With LDA+U, we obtain for NaNpCO$_{5}$(100) surface [Pmn2$_{1}$, orthorhombic] (4.9 Å slab) a total magnetic moment per atom of 0.25 μB/atom.

Calculations on CoC$_{4}$N$_{2}$H$_{8}$O$_{4}$ [C2/m, monoclinic] with HISS yield a total magnetic moment per atom of 0.16 μB/atom.

With HSE12s, we obtain for RbCrVCl$_{6}$(11$\bar{2}$0) surface [P312, trigonal] (6.2 Å slab) a total magnetic moment per atom of 0.67 μB/atom.

With DFT-PBEsol, we obtain for Ag2Cr2SiS6 [C2/m] (remark: not the ground state) a total magnetic moment per atom of 0.55 μB/atom.

With HSEsol, we obtain for UHg$_{2}$ [P6/mmm, hexagonal] a total magnetic moment per atom of 1.10 μB/atom.

Calculations on Pt$_{6}$Ni$_{5}$Al(100) surface [C2/m, monoclinic] (12.9 Å slab) with HSE12 yield a total magnetic moment per atom of 0.65 μB/atom.

With DFT-r2SCAN, we obtain for La$_{2}$Ni$_{2}$FeRuAl$_{4}$ [P$\bar{4}$m2, tetragonal] a total magnetic moment per atom of 0.18 μB/atom.

With r2SCAN+rVV10, we obtain for Ti$_{2}$Co$_{3}$Al [Cmmm, orthorhombic] a total magnetic moment per atom of 0.33 μB/atom.

With LDA+U+SOC, we obtain for NdTe$_{3}$ (neodymium tritelluride) [Cmcm, orthorhombic] a total magnetic moment per atom of 0.73 μB/atom.

With DFT-r2SCAN, we obtain for the (11-20) surface of Ba2RhNi [R3m] (4.2 Å film) a total magnetic moment per atom of 0.22 μB/atom.

With DFT-PBEsol, we obtain for a (10$\bar{1}$0)-oriented slab of Zr$_{6}$AlAs$_{2}$ (slab thickness of about 13 Å, indexed in the ordered cell, Zr atoms nearest the surface replaced with Ti) a total magnetic moment per atom of 0.17 μB/atom.

With r2SCAN+D3(BJ)-ATM, we obtain for TaTi$_{2}$O$_{6}$(001) surface [P4$_{2}$/mnm, tetragonal] (8.9 Å slab) a total magnetic moment per atom of 0.11 μB/atom.

Calculations on the (100) surface of Co4Pt5Ni4 [I4/m] (9.4 Å film) with DFT-r2SCAN yield a total magnetic moment per atom of 1.05 μB/atom.

With BEEF-vdW, we obtain for the (11-20) surface of PtCoGe [P3m1] (6.1 Å film) a total magnetic moment per atom of 0.48 μB/atom.

With DFT-PBEsol, we obtain for RhNi$_{2}$Pt$_{2}$ [C2/m, monoclinic] a total magnetic moment per atom of 0.40 μB/atom.

Calculations on the (001) surface of Ni4Al [Imma] (11.9 Å film) with DFT-HSE06 (remark: doubtful: the cells may be in different spin or electronic states, so their differences needn't come from the stated change) yield a total magnetic moment per atom of 0.48 μB/atom.